Calculated properties

| Formula | Space group | Method | Result |
|---|---|---|---|
| BaMg3 | Cmcm | DFT-r2SCAN | ρλ product along the least favorable axis 25.0 ×10⁻¹⁶ Ω m² |
| Cs10O3I4 | I4/mmm | r2SCAN+rVV10 | calculated band gap 1.03 eV |